InNb2 (I4/mmm), neutral In monovacancy (V_In), 27-atom host supercell by r2SCAN+SOC -> density of states within about 0.4 eV of the Fermi level 0.805 states/eV per atom
(100) W5Nb4 surface (I4/mmm), thickness t = 14.4 Å by hybrid DFT (HSE06) -> calculated band gap 0.00 eV
VHf2CN2 (P3m1), Zr substituting for Hf (Zr_Hf) (next to 6 N), 1 in every 8 substituted by hybrid DFT (HSE06) (remark: doubtful: the cells may differ in a second way, such as a distortion that only some of them made, so their differences needn't come from the stated change) -> density of states within about 0.4 eV of the Fermi level 0.266 states/eV per atom
Mo4Se3Te5 (Pm) by SCAN -> calculated widest gap near the Fermi level 0.685 eV, calculated gap between filled and empty levels 0.685 eV